Bi2SSeTe (space group No. 11)
functional: vdW-DF2
conduction-band effective mass: 0.14 m₀

Cs$_2$ZrBrCl$_5$ (space group Cm, No. 8)
functional: WC
remark: doubtful
conduction-band effective mass: 2.41 m₀

LuIn$_3$C$_6$N$_{12}$ (space group R3, No. 146)
functional: DFT (PBEsol)
conduction-band effective mass: 0.93 m₀

Mg$_4$ZnSe$_5$ (space group R3m, No. 160)
functional: TASK
conduction-band effective mass: 0.26 m₀

Fr$_2$TlInI$_6$ (space group Fm$\bar{3}$m, No. 225)
functional: DFT (PBEsol)
conduction-band effective mass: 0.22 m₀

CuSbS$_4$ (space group C2/c, No. 15)
functional: r²SCAN+D3(BJ)
remark: doubtful
conduction-band effective mass: 0.81 m₀

Pb$_4$SSe$_2$Te (space group P$\bar{4}$m2, No. 115)
functional: HSE06 hybrid DFT
remark: doubtful
conduction-band effective mass: 0.53 m₀

InAlO$_3$ (space group R3m, No. 160)
functional: DFT (PBEsol)
conduction-band effective mass: 0.26 m₀

Mg$_3$HgO$_4$ (space group Cmmm, No. 65)
functional: r2SCAN meta-GGA
conduction-band effective mass: 0.26 m₀

GaAl$_2$P$_2$Sb (space group Imm2, No. 44)
functional: TASK
conduction-band effective mass: 0.25 m₀

Mg$_3$ZnGe$_2$O$_8$ (space group R$\bar{3}$m, No. 166)
functional: HLE16
conduction-band effective mass: 0.38 m₀

RbYLuF$_7$ (space group Amm2, No. 38)
functional: r²SCAN+D3(BJ)
conduction-band effective mass: 0.57 m₀